With DFT-PBEsol, we obtain for a (010) slab of tantalum niobium carbide (TaNbC₂) (space group #12) (d_slab = 6.3 Å) a DOS within ~0.2 eV of EF of 0.421 states/eV per atom.

Calculations on a (0001) slab of α-titanium (space group #194) (d_slab = 11.5 Å) with DFT-r2SCAN yield a DOS within ~0.2 eV of EF of 1.286 states/eV per atom.

Calculations on a thin film exposing the (010) face of scandium platinum silicide (Sc₂Pt₃Si₂) (around 13 angstroms thick, outermost scandium swapped out for hafnium) with DFT-PBEsol yield a DOS within ~0.2 eV of EF of 0.389 states/eV per atom.

Calculations on hafnium zirconium tantalum selenide (HfZrTaSe₆) (space group #149) with rev-vdW-DF2 yield a DOS within ~0.2 eV of EF of 0.371 states/eV per atom.

Calculations on a thin film exposing the (001) face of nickel monosilicide (approximately 8 Å thick) with DFT-r2SCAN yield a DOS within ~0.2 eV of EF of 0.505 states/eV per atom.

With DFT-PBE, we obtain for the (001) surface of MnP-type PdGe (space group Pnma) (6.2 Å film) a DOS within ~0.2 eV of EF of 0.462 states/eV per atom.

Calculations on the (110) surface of Ta (space group Im-3m) (9.3 Å film) with MS2 yield a DOS within ~0.2 eV of EF of 1.270 states/eV per atom.

Calculations on the (111) surface of Mg3Lu (space group Pm-3m) (5.2 Å film) with DFT-PBE yield a DOS within ~0.2 eV of EF of 1.164 states/eV per atom.

Calculations on the (001) surface of C54 TiSi2 (space group Fddd) (8.5 Å film) with DFT (LDA) yield a DOS within ~0.2 eV of EF of 0.734 states/eV per atom.

Calculations on a (112̄0) slab of AgCuAl₂ intermetallic (space group #160) (d_slab = 4.3 Å) with DFT-r2SCAN yield a DOS within ~0.2 eV of EF of 0.371 states/eV per atom.

Calculations on a (100) slab of hafnium nickel silicide (HfNi₂Si₂) (space group #139) (d_slab = 3.7 Å) with DFT-r2SCAN yield a DOS within ~0.2 eV of EF of 0.499 states/eV per atom.

Calculations on a 2D sheet of Sn₂S₂SeTe (space group #8) (N = 2 layers) with rVV10 yield a DOS within ~0.2 eV of EF of 0.246 states/eV per atom.

With DFT (LDA), we obtain for a 2D sheet of O1-cobalt(IV) oxide (space group #164) (1-layer) a DOS within ~0.2 eV of EF of 0.789 states/eV per atom, a spin polarization near the Fermi level of -62.34 % and a highest spin magnetic moment among all atomic sites of 0.703 μ_B.

With DFT (LDA), we obtain for a (111) slab of IrSn₂ intermetallic (space group #225) (d_slab = 3.7 Å) a DOS within ~0.2 eV of EF of 0.412 states/eV per atom.

Calculations on the (100) surface of CoAuGeSi (space group Pmn21) (5.4 Å film) with DFT-PBE yield a DOS within ~0.2 eV of EF of 0.642 states/eV per atom.

With DFT-PBE, we obtain for Cr₂Tl intermetallic (space group #139) a DOS within ~0.2 eV of EF of 0.917 states/eV per atom and a mean magnitude of the group velocity on the Fermi surface of 2.997 10⁵ m/s.

With DFT (LDA), we obtain for hafnium titanium selenide (Hf₂TiSe₆) (space group #148) (remark: doubtful) a DOS within ~0.2 eV of EF of 0.174 states/eV per atom.

Calculations on Pt₂Ni₃ intermetallic (space group #12) with DFT-PBE yield a DOS within ~0.2 eV of EF of 1.506 states/eV per atom, a spin polarization near the Fermi level of -68.32 % and a highest spin magnetic moment among all atomic sites of 0.744 μ_B.

With DFT (LDA), we obtain for a (100) slab of calcium gallium aluminum antimonide (Ca₃GaAl₂Sb) (space group #44) (d_slab = 10.8 Å) a DOS within ~0.2 eV of EF of 0.449 states/eV per atom.

With DFT (LDA), we obtain for a 2D sheet of titanium tin selenide (TiSnSe₄) (space group #10) (N = 2 layers) a DOS within ~0.2 eV of EF of 0.233 states/eV per atom.

With WC+SOC, we obtain for a (001) slab of NaCl-type hafnium(IV) carbide (d_slab = 11.6 Å) a DOS within ~0.2 eV of EF of 0.156 states/eV per atom.

Calculations on lanthanum aluminum germanide (LaAl₂Ge₂) (space group #164) with vdW-DF-C09 yield a DOS within ~0.2 eV of EF of 0.366 states/eV per atom.

With DFT-PBEsol, we obtain for the (11-20) surface of CoNiSi4 (space group R-3m) (3.8 Å film) a DOS within ~0.2 eV of EF of 0.500 states/eV per atom.

Calculations on ZnSnCTe (space group R3m) with DFT (LDA) yield a DOS within ~0.2 eV of EF of 0.305 states/eV per atom and a mean magnitude of the group velocity on the Fermi surface of 5.076 10⁵ m/s.